{"compound": "gas-phase dissociation c-C4H3F5⁻ (much stretched) → C4H2F5⁻ (SMILES FC1[CH]C(F)(F)C1(F)F) + H", "system": "parent molecule: 1,1,2,2,3-pentafluorocyclobutane", "method": "ωB97M-V//ωB97X-D3(BJ)", "remark": "not checked against measurements; the ion is at best metastable", "dissociation energy at 0 K [eV]": 1.31}
{"compound": "coherently strained Nb on Ag(110)", "method": "r2SCAN+rVV10", "remark": "this method missed its lab check on wetting", "energy per atom to add ML 1, referenced to strain-free bulk metal (negative if wetting) [eV]": 2.05, "per-atom energy of added monolayer 2 with the unstrained bulk metal as zero [eV]": -0.23, "per-atom energy of added monolayer 3 with the unstrained bulk metal as zero [eV]": 0.05, "difference in surface energy between the 1 ML-covered and clean substrate, film atoms referenced to the bulk metal [J m-2]": 2.79, "E_b per atom at 1 ML vs. free atoms (positive = bound) [eV]": 4.71, "energy change per atom on swapping the first monolayer with the substrate's outermost layer [eV]": -0.73}
{"compound": "the reaction cyclo[CCH2CH2CHCHCH2CH2CH]* → cyclo[CCH2CH2CHCCH2CH2CH]* + H* on Ir(111)", "method": "rev-vdW-DF2", "remark": "this method missed its lab check", "intrinsic activation energy of the surface step, from the adsorbed reactant [eV]": 0.14}
{"compound": "bixbyite indium sesquioxide", "system": "substitutional P impurity at the In site (P_In), defect charge +2, C2 point symmetry", "method": "r2SCAN", "average P–O bond length over 4 bonds to the defect P [Å]": 1.573, "net spin magnetic moment [μ_B]": 0}
{"compound": "orthorhombic titanium disilicide", "space_group": "Fddd, orthorhombic", "system": "freestanding 1.07-nm-thick (001)-oriented thin film, slab of 5 atomic planes plus an ordered array of 5.1 hydrogen adatoms per nm² on the upper face, indexed with a shortest and c longest", "method": "r2SCAN", "relaxed interlayer spacing d_1,2 (layers numbered from the top) [Å]": 2.133, "relaxed interlayer spacing d_2,3 (layers numbered from the top) [Å]": 2.137, "relaxed interlayer spacing d_3,4 (layers numbered from the top) [Å]": 2.145}
{"compound": "Mo self-diffusion along the coincidence interface of Mo(110) with Ta-terminated WC-type TaN(0001)", "system": "matched at 15:14 surface cells, rotated by 0.4°, TaN strained by 1.4% and -0.7%", "method": "r2SCAN", "remark": "this method missed its lab check; an idealized interface; metastable, as the host can rebuild around the defect", "self-interstitial formation energy E_f^SIA of Mo [eV]": 5.35}
{"compound": "gaseous BiCl3", "system": "from the crystal with space group Pnma", "method": "rev-vdW-DF2", "remark": "the crystal's bond lengths may be wrong, to judge by measurements", "dipole moment [D]": 3.76, "lowest harmonic vibrational frequency [cm⁻¹]": 95, "average Bi-Cl bond distance [Å]": 2.453}
{"compound": "Si(100)-(2×1):H with one H per dimer atom", "system": "reaction H2 → H* + H* (opening one of the surface's Si-Si bonds), in-plane cell area 1.18 nm²", "method": "ωB97M-V//r2SCAN+rVV10", "remark": "r2SCAN+rVV10 missed its lab check on barriers", "activation barrier relative to the adsorbed state [eV]": 2.72, "transition-state energy referenced to the reactants at infinite separation [eV]": 2.64}